First-principles data

Calculations on trigonal WSSe (space group P-3m1, trigonal) with PBE+D3(BJ) yield an energy per atom referenced to the P-6m2-ordered phase with 0% unlike pairs of -2.065 meV atom⁻¹.